[r2SCAN] NbFe4Ir in F-43m: shear modulus = 93.4 GPa, Young modulus = 243 GPa, negative ratio of transverse to axial strain = 0.30, density ρ = 10.8 g cm⁻³, modulus of hydrostatic compression = 202 GPa, universal anisotropy = 0.25